Calculated properties

formula & symmetry & system & method & out-of-plane strain ε$_⊥$ for the (0001) orientation [%] \\
\hline
ordered AlP$_{0.5}$As$_{0.5}$ & R3m, #160 & (0001)-plane biaxial strain: +3% & DFT (PBEsol) & -1.558 \\
AlBN$_2$ & P3m1, #156 & (0001)-plane biaxial strain: -3% & DFT (PBEsol) & 1.037 \\
MgCd$_2$ZnO$_4$ & P3m1, #156 & (0001)-plane biaxial strain: -4.5% & DFT (PBEsol) & 4.086 \\
LiErSe2 & R-3m & -1.2% biaxial strain in the (0001) plane & DFT (PBE) & 1.032 \\
ordered CdSe$_{0.5}$Te$_{0.5}$ & R3m, #160 & (0001)-plane biaxial strain: +2% & DFT (PBEsol) & -1.709 \\
AgCrSeTe & R3m, #160 & (0001)-plane biaxial strain: -3% & DFT (PBEsol) & 5.074 \\
rhodplumsite (Rh$_3$Pb$_2$S$_2$) & - & (0001)-plane biaxial strain: +1% & DFT (PBEsol) & -0.777 \\
ordered Mg$_{0.5}$Zn$_{0.5}$O & P3m1, #156 & (0001)-plane biaxial strain: +2.4% & DFT (PBE) & -2.767 \\
WSiC$_2$ & P3m1, #156 & (0001)-plane biaxial strain: -1% & DFT (PBEsol) & 0.571 \\
beta-H$_2$CoO$_2$ & - & (0001)-plane biaxial strain: -1.5% & r2SCAN+rVV10 & 1.346 \\
iron palladium & R-3m, #166 & (0001)-plane biaxial strain: -2% & DFT (PBEsol) & 1.375 \\
SrMgSe$_2$ & R-3m, #166 & (0001)-plane biaxial strain: -2.25% & DFT (PBEsol) & 1.674 \\
TiSeTe & P-3m1, #164 & (0001)-plane biaxial strain: -1% & PBE+D3(BJ) & 1.117 \\
RuIrSi4 & R-3m & -0.5% biaxial strain in the (0001) plane & DFT (PBE) & 0.860 \\
WZ indium arsenide & - & (0001)-plane biaxial strain: -3% & DFT (PBE) & 1.633 \\
MgBi2TiO6 & R-3 & +0.5% biaxial strain in the (0001) plane & DFT (PBEsol) & -0.245 \\